At the r2SCAN meta-GGA level, Li$_{3}$LaN$_{2}$ (Pmc2$_{1}$) shows a ΔE$_{f}$ of -0.82 eV per atom.

According to r2SCAN+rVV10, HfSeS (F-43m) has a ΔE$_{f}$ of -1.66 eV per atom.

At the r2SCAN meta-GGA level, Ta$_{3}$Re (Immm) shows a ΔE$_{f}$ of -0.29 eV per atom.

According to r2SCAN+D4, B$_{3}$C$_{26}$N$_{3}$ (R3m) has a ΔE$_{f}$ of -0.15 eV per atom.

At the HSE06 hybrid DFT level, Ag$_{2}$Au$_{4}$Ga$_{3}$Al$_{3}$O$_{12}$ (C2/m) shows a ΔE$_{f}$ of -1.60 eV per atom.

According to r2SCAN+rVV10, Zn$_{3}$Te$_{4}$ (C2/c) has a ΔE$_{f}$ of -0.38 eV per atom.

At the r2SCAN meta-GGA level, Sc$_{2}$RhIn (Fm$\bar{3}$m) shows a ΔE$_{f}$ of -0.68 eV per atom.

According to r2SCAN meta-GGA, Sc$_{2}$Mg$_{13}$Si (P2$_{1}$/m) has a ΔE$_{f}$ of -0.09 eV per atom.